Task: estimate the DFT (PBE) result for Pt3ZnNi2 (C2/m, no. 12).
Answer: formation energy from the elements -0.24 eV/atom

Q: What does rev-vdW-DF2 give for PbSe (Cmcm, no. 63)?
A: The formation energy from the elements is -0.53 eV/atom.
When PbSe (NaCl type, Fm-3m) is measured, the formation enthalpy is -23.8 kcal/mol (298 K).